Computed values

amorphous InGaZnO4, O atom (bonded to 2 In and 1 Zn; 3.60 Å from the defect) at interstitial H (charge -1; as a hydroxyl; nearest metals Zn at 2.2 Å, Zn at 2.4 Å, In at 2.8 Å, Ga at 2.9 Å and Zn at 3.1 Å) by r2SCAN meta-GGA (remark: not checked against measurements; a learned potential made the glass; metals trap two of the electrons, and in HSE06 such forms are almost never as stable as charge +1; includes a lasting rearrangement of the glass; without the cell's charged background, about 0.2 eV higher per unit of positive charge; with the core hole its sign may differ) -> initial-state contribution to the O 1s binding energy shift from the average over O atoms in the defect-free film -0.60 eV, O 1s binding energy shift without final-state effects, relative to the same atom in the absence of the defect 0.02 eV
the gas-phase dissociation PHBr2 → PBr2 + H by r2SCAN-D4//ωB97X-D3(BJ) (remark: not checked against measurements) -> energy required to break the bond at T = 0 K 2.88 eV
Σ3 (112)[1-10] symmetric tilt CSL boundary in CsCl-type NiAl with Ni substituted by Cl, X_Ni substitutional at the GB, distance to GB plane 2.4 Å, one X atom per 0.80 nm² by r2SCAN meta-GGA (remark: not checked against measurements) -> segregation energy relative to a substitutional site in bulk NiAl (negative = favorable segregation) 0.16 eV
gas-phase reaction Zn(vinyl)Cl → ZnCl + vinyl by a collision-limit estimate on ωB97M-V//PBE0-D3(BJ) (remark: not checked against measurements) -> log10 k_∞ (s⁻¹), upper bound, 200 °C -19.4, log10 k_∞ (s⁻¹), upper bound, 300 °C -12.8, log10 k_∞ (s⁻¹), upper bound, 400 °C -8.2
gaseous AlFI, name: fluoroiodoaluminium by ωB97M-V without VV10//ωB97X-D3(BJ) -> permanent dipole moment 1.69 D
BaCd11 [I41/amd], r2SCAN structure by r2SCAN + Boltzmann transport with a constant mean free path (remark: this method missed its lab check; the mean Hall coefficient's sign depends on the scattering that is assumed; the bands' parts of the mean Hall coefficient nearly cancel, so unequal scattering could change even its sign) -> ordinary R_H at 295 K (H ∥ a, low-field limit, negative if electron-like) 2.67 ×10⁻¹⁰ m³/C, low-field ordinary R_H (295 K, H ∥ c) -5.12 ×10⁻¹⁰ m³/C, ordinary ⟨R_H⟩ (295 K, B → 0, orientation average) 0.073 ×10⁻¹⁰ m³/C
gas-phase reaction e + Si2H4 → Si2H3 + H⁺ + 2e, parent molecule: disilene by PBE0-D3(BJ)//ωB97X-D3(BJ) (remark: not checked against measurements) -> thermodynamic threshold (T = 0 K) 16.87 eV
amorphous In-Ga-Zn oxide (In:Ga:Zn = 4:2:3), O atom (bonded to 2 In and 1 Zn; to 2 In and 2 Zn without the defect; 2.73 Å from the defect) at an O vacancy (charge 0; the missing O was bonded to 3 In; nearest metals In at 1.5 Å, In at 2.1 Å, In at 2.5 Å, Zn at 2.8 Å and Zn at 3.3 Å) by HSE06 on r2SCAN geometries (remark: such values missed their lab check; a learned potential made the glass) -> C_Q (e²qQ/h) of ¹⁷O 3.85 MHz
periclase (MgO), point defect v_Mg, charge +2, spin 2, about D4h symmetry, nucleus: Mg with 6 O at 2.06 to 2.11 Å, 4.74 Å from the atom with the most spin, mean of 2 alike by r2SCAN on HSE06 geometries (remark: HSE06, which gave the structure, may spread the hole too far) -> ²⁵Mg nuclear quadrupole coupling constant -1.52 MHz, Voronoi atomic spin population ρ 0.003 electrons
wurtzite GaN [P63mc], P on N's site next to interstitial H, charge +1, Cs symmetry, local vibrational mode: the highest of 6 found about its light atoms, mainly a stretch of N-H by RPBE at r2SCAN's lattice (remark: the structure may be metastable in r2SCAN) -> ω_harm 3208 1/cm
gas-phase reaction Fe(CO)4(PH3) → Fe(CO)4 + PH3 by a collision-limit estimate on ωB97M-V//PBE0-D3(BJ) (remark: not checked against measurements; unsure, as CCSD(T) disagrees; a ground state's spin is unsure) -> log10 k_∞ (s⁻¹), upper bound, 200 °C 6.5, log10 k_∞ (s⁻¹), upper bound, 300 °C 8.8, log10 k_∞ (s⁻¹), upper bound, 400 °C 10.3
α-cristobalite SiO2(101) terminated by 4.9 non-geminal single silanol groups per nm², reaction O-Hf(NEt2)3* → O-Hf(NEt2)(NEtCHMe)* + HNEt2 (hydrogen transfer between ligands; following O-H* + Hf(NEt2)4 → O-Hf(NEt2)3* + HNEt2; the grafted Hf is bonded to one O and one OH of the surface), slab model with a 1.63 nm² lateral cell by transition-state theory on ωB97M-V//r2SCAN+rVV10 (remark: not checked against measurements; the products lie above the transition state) -> lg(k/s⁻¹) at 100 °C -8.4, lg(k/s⁻¹) at 200 °C -3.9, lg(k/s⁻¹) at 300 °C -0.9, lg(k/s⁻¹) at 400 °C 1.2
CH2NCH adsorbed on the Al/Co-terminated CoAl(110) surface by optB88-vdW//rev-vdW-DF2 (remark: the same calculation in rev-vdW-DF2 missed its lab check) -> ΔE_form with CH4, NH3 and H2 gases as the energy reference 2.34 eV
baddeleyite-type HfO2, nearest-neighbor N_O–Si_Hf pair, energetically preferred configuration in each charge state by r2SCAN meta-GGA (remark: not checked against measurements) -> algebraically smallest eigenvalue of P_ij, the elastic dipole tensor, in the +3 charge state with E_F at the valence-band edge (positive if the crystal expands) -8.3 eV, second-largest principal value of the elastic dipole tensor P_ij at q = +3 with the Fermi level at the valence band edge (positive sign for expansion) 0.6 eV, largest principal value of the elastic dipole tensor in charge state +3 with the Fermi level at the VBM (positive for lattice expansion) 2.0 eV
diamond cubic Si [Fd-3m], nearest-neighbor v_Si–Li_i pair, total spin moment of 3 μB in the 0 charge state and 2 μB in the -1 charge state by DD-r2SCAN (remark: the spin is unsure) -> configuration coordinate displacement ΔQ for the 0/-1 transition 2.53 amu^½ Å, maximum atomic displacement between charge states 0 and -1 0.24 angstrom
breakdown of Al(CH3)Br2 already adsorbed on molybdenum (111) into AlBr2* and CH3* by RPBE//rev-vdW-DF2 -> transition-state energy relative to the adsorbed reactant 0.63 eV, transition-state energy referenced to the vapor-phase reactant -1.94 eV
reaction Mo((CH3)3CNH)((CH3)3CN)(NH2)* → Mo((CH3)3CN)2(NH2)* + H* on Mo/N-terminated β-Mo2N(001) by rev-vdW-DF2 (remark: this method puts whole depositions too far uphill; the program warned about an electronic state) -> energy of reaction with all species adsorbed separately -0.29 eV
the reaction O2* → 2 O* on Ir(111) precovered with 3.1 acac per nm², 1.61 nm² cell, acac: acetylacetonate by harmonic transition-state theory on rev-vdW-DF2 (remark: this method missed its lab check on clean surfaces' barriers; the layer rearranges into a lower form than its reference; the layer has a lower arrangement that the search missed; the barrier may be far too high, as the path may not begin at the reactant's lowest pose; counts from the reactant's rearranged layer; the top may be too high, as its layer is in a higher form than the reactant's; the search may have missed a lower arrangement of the layer) -> log10 of the reverse rate coefficient in s⁻¹ per surface site at 300 °C, for unit coverages of the reacting species -9.4
gaseous Re(NMe2)⁻, sextet, anion of: (dimethylamido)rhenium by r2SCAN-D4//ωB97X-D3(BJ) -> E_el(quartet) − E_el(sextet) 0.42 eV
AlN(10-10) with each surface Al terminated by one F and each surface N by one H, etch step *AlF + HCl(g) → *AlF-Cl + H (on 1 N) (HCl splitting its H-Cl bond), simulation box with 0.93 nm² in-plane area by HSE06-D3(BJ)//r2SCAN+rVV10 -> calculated gap between the highest occupied and lowest unoccupied levels of the thin slab before reaction, including surface states 6.05 eV, pre-reaction highest occupied energy level of the slab with respect to vacuum -9.18 eV, E_LUMO (slab, before reaction, vs. vacuum) -3.14 eV, calculated electronic gap of the thin slab model at the TS geometry, counting surface states 6.02 eV, calculated electronic band gap of the product-adsorbed thin slab, with surface states included 6.03 eV
gaseous ZrF4(PMe3)⁺, doublet, cation of: tetrafluoro(trimethylphosphine)zirconium by ωB97X-D3(BJ) -> max. Hirshfeld spin on any one F atom 0.02, PMe3 Hirshfeld spin population 0.88
gaseous OsO2F⁻, singlet, anion of: fluorodioxoosmium by ωB97X-D3(BJ) -> vibrational zero-point energy 0.201 eV
zinc-blende InP [F-43m], vacancy of In, in its lowest form at each charge by DD-r2SCAN -> transition level ε(3-/2-) measured from the VBM 0.97 eV, linear pressure coefficient of ε(-2/-3) − E_VBM -20 meV/GPa, linear pressure coefficient of E_CBM − ε(-2/-3) 108 meV/GPa
gas-phase reaction BH2(OEt) → BH3 + MeCHO by ωB97M-V//PBE0-D3(BJ) (remark: not checked against measurements) -> enthalpy change of the reaction at 298 K 217.4 kJ/mol, reaction free energy at 298 K and 1 bar 173 kJ/mol, reaction free energy at 500 K and 1 bar 143 kJ/mol, reaction free energy at 700 K and 1 bar 112 kJ/mol
NH2⁻ formation from gaseous SnCl(NH2)3 by electron-induced ion-pair dissociation, leaving SnCl(NH2)2⁺ by B2GP-PLYP-D3(BJ)//ωB97X-D3(BJ) (remark: not checked against measurements) -> thermodynamic threshold (T = 0 K) 9.68 eV
gas-phase reaction Fe(acac)2 + H2O → Fe(OH)(acac) + Hacac, acac: acetylacetonato by transition-state theory on ωB97M-V (remark: not checked against measurements; the saddle lies below the separated products; the barrier from the reactants' complex may be much higher) -> log10 of the reaction frequency per molecule (s⁻¹) in 100 Pa of co-reactant at 200 °C -0.7, log10 of the reaction frequency per molecule (s⁻¹) in 100 Pa of co-reactant at 300 °C 1.2, log10 of the reaction frequency per molecule (s⁻¹) in 100 Pa of co-reactant at 400 °C 1.5
decomposition of adsorbed cyclo[CH(SiI3)CHCHCHCH] to surface-bound cyclopentadienyl and SiI3 on the silicon-terminated (021) face of C49-TiSi2 (lattice constants a < c < b) by RPBE//rev-vdW-DF2 -> transition-state energy referenced to the vapor-phase reactant 1.34 eV
an isolated pair of neutral Mn and Au atoms, lowest electronic state found, head-on collision, by centre-of-mass energy by scalar-relativistic PBE0 (remark: not checked against measurements) -> minimum approach distance at an energy of 1000 eV 0.649 angstrom, minimum approach distance at an energy of 3000 eV 0.4698 angstrom
hydroxylated α-Al2O3(0001) surface with 15.3 bridging OH groups per nm², Zr atom (in C6H18N3Zr; bonded to 3 N, and to 3 O of the surface) of the adsorbed product of the step O-H* + Zr(NMe2)4 → O-Zr(NMe2)3* + HNMe2, adsorbate coverage of 0.73 per nm² by PBEsol ΔSCF on r2SCAN+rVV10 geometries (remark: not checked against measurements; the product may have lower forms; less sure for a transition metal in a compound) -> core-level Zr 3d5/2 binding-energy shift (relative to Zr bonded to 4 N in gaseous Zr(NMe2)4) -0.70 eV
gas-phase protolysis MoCp(CO)2(NO) + CH3OH → Mo(CH3O)(CO)2(NO) + CpH by ωB97X-D3(BJ) -> H–C internuclear separation for the new bond in the second-listed product 1.11 angstrom, H-C Mayer BO (bond formed, product 2) 0.92
bare Pt(111), ordered monolayer of the thiol C12H10S (R-SH → RS* + ½ H2, R = biphenyl-4-yl), 3.75 molecules per nm², 1 per cell by BEEF-vdW on rev-vdW-DF2 geometries (remark: this kind of calculation missed its lab check; such changes were mostly too negative) -> coating-induced work function change -1.84 eV
Sc2Ir5SiB2 [P4/mbm], r2SCAN-relaxed structure by r2SCAN+SOC + Boltzmann transport with a constant mean free path (remark: the same calculation in r2SCAN missed its lab check; so anisotropic that a polycrystal's value can lie far from the mean) -> ordinary R_H at 295 K (H ∥ a, low-field limit, negative if electron-like) -3.97 ×10⁻¹⁰ m³/C, low-field ordinary R_H (295 K, H ∥ c) -17.4 ×10⁻¹⁰ m³/C, ordinary ⟨R_H⟩ (295 K, B → 0, orientation average) -8.44 ×10⁻¹⁰ m³/C